Computed values

Calculations on the (111) surface of Cu3Au-type MnZn3 (4.4 Å film) with PBE (remark: not the ground state; doubtful) yield a spin polarisation near the Fermi level of -50.53 %. With PBEsol, we obtain for a substitutional vanadium impurity at the Cr site in orthorhombic CrMnSb2 (space group #58) (12.5% V) (remark: doubtful: the average over energy may be far from the value at the Fermi level itself, and can even change the other way) a spin polarisation near the Fermi level of -4.48 %. Calculations on Sn substituting for As in CoAs (space group Pnma) (1 in 16) with PBE (remark: doubtful: the average over energy may be far from the value at the Fermi level itself, and can even change the other way) yield a spin polarisation near the Fermi level of 7.88 %. With PBE, we obtain for tetragonal Fe4AsP (space group #99) (remark: not the ground state; doubtful: the average over energy may be far from the value at the Fermi level itself, and can even change the other way) a spin polarisation near the Fermi level of -55.88 %.